First-principles data

TaCoB (Pnma)
functional: r2SCAN
energy of formation: -0.6 eV per atom